DFT results

Q: What does RPBE on r²SCAN geometries give for dissolved W in NiSi2 (space group Fm-3m) (rich limits set by the pure elements or spontaneous vacancies, ignoring other compounds) (remark: the same calculation in r2SCAN missed its lab check)?
A: The Q (V_Ni mechanism, equilibrium, Ni-rich, from the most stable site) is 6.34 eV and the Si-rich equilibrium activation enthalpy of diffusion via V_Ni, with its most stable site as the zero of energy is 4.46 eV.

Q: What does r2SCAN meta-GGA give for cleavage along the (10-10) plane of tantalum nitride (TaN) (space group P-62m) (ε phase, cleaved between planes 1.50 Å apart, mixed Ta/N termination on one face and Ta termination on the other)?
A: The dangling-bond density of the as-cut surface is 19.8 per nm² and the longitudinal stiffness coefficient C_nnnn along the plane normal n is 564 GPa.

Q: What does HSE06 hybrid DFT give for a vacant Al site near the interface of SiO2 on both polar faces of Al0.25Ga0.75N (0.6 Å into the Al0.25Ga0.75N from interface 1, the metal face, (0001), of Al0.25Ga0.75N against SiO2, at a site bonded to 3 N + 1 O) (remark: one site in one model; this method missed its lab check)?
A: The thermodynamic charge-state transition energy (-1/-2) from the valence band top of Al0.25Ga0.75N is 2.02 eV, the E_CBM(Al0.25Ga0.75N) − ε(-1/-2) is 1.70 eV, the thermodynamic transition level ε(-1/-2) relative to the valence band maximum of amorphous SiO2 is 3.00 eV, the energy from the -1/-2 transition level up to the amorphous SiO2 CBM is 4.47 eV, the thermodynamic charge-state transition energy (-2/-3) from the valence band top of Al0.25Ga0.75N is 2.82 eV and the E_CBM(Al0.25Ga0.75N) − ε(-2/-3) is 0.90 eV.

Task: estimate the HSE06 (partly with r²SCAN force constants) + T-matrix and Boltzmann transport result for a Rh atom occupying a Zn lattice site in B4 zinc oxide (defect conc. 1E20/cm³, zero charge, 3 unpaired e⁻) (remark: the same calculation in r2SCAN missed its lab check; leaves out scattering by the defect's spin or reorientation).
Answer: lattice thermal conductivity perpendicular to the c axis at 300 K 36.2 W/(m·K) and c-axis lattice thermal conductivity κL at 300 K 37.7 W/(m·K)

Q: What does rev-vdW-DF2 give for the reaction Ni(CH2CHCH2)(Cp)* → Ni(cyclo[CCHCHCHCH])(CH2CHCH2)* + H* on Al-terminated Ni2Al3(10-11) (remark: this method missed its lab check; the path may rise further; only an estimate, as no saddle converged)?
A: The energy barrier for the surface reaction from the adsorbed initial state is 0.03 eV and the Ea,app (from the gas-phase reactant) is -1.13 eV.

Task: estimate the PBEsol on r²SCAN+rVV10 geometries result for a free-standing (101) film of 6 cation layers cut from tetragonal (P42/nmc) ZrO2 (indexed on a 3.6 × 3.6 × 5.2 Å cell, with 2 H2O taken up on each face per 45 Å² cell) (remark: the same calculation in r2SCAN+rVV10 missed its lab check).
Answer: surface energy γ (mean of both faces, relative to the crystal and free H2O at 0 K) 0.30 J m-2 and adsorption energy per H2O relative to the bare film (negative if favorable) -1.267 eV

Q: What does r²SCAN+rVV10//rev-vdW-DF2 give for SiH2I2 adsorbed on Ru/Si-terminated CsCl-type RuSi(110) precovered with 5.1 I per nm² (0.97 nm² cell) (remark: the same calculation in rev-vdW-DF2 missed its lab check on clean surfaces; it may split as it lands; it binds differently on the clean surface)?
A: The ΔΔE_ads vs. clean surface (positive = weaker binding) is 1.50 eV.

Task: estimate the r²SCAN+rVV10 result for the band of the antisymmetric Si-C stretch of CH3 bonded to Si (mixed with the motion of the slab's own bonds; rock of CH3 bonded to Si; 2 modes per cell) at the reacting site before the step O-SiMe3* + SiCl4 → O-SiCl3* + SiMe3Cl (earlier: SiMe3(NMe2) binds at O-H and loses NMe2 as HNMe2) on α-cristobalite SiO2(101) with 4.9 single silanols per nm² (1.6 nm² cell).
Answer: d_avg of the bonds involved in the stretching mode 1.859 Å and Cartesian interatomic force constant along the bond 15.3 eV/Å²